Computed values

Within hybrid DFT (HSE06), HfPd6Ag [P4/mmm] is found to have a density of states N(E) averaged over approximately EF ± 0.4 eV of 0.510 states/eV per atom. Within DFT (LDA), Ca2ZnGa3Al4 [P-4m2] is found to have a density of states N(E) averaged over approximately EF ± 0.4 eV of 0.268 states/eV per atom.